Calculated properties

## CuAsCl (R-3m, #166)
r2SCAN+rVV10 results
calculated smallest valence-to-conduction band separation at the same k-point: 0.29 eV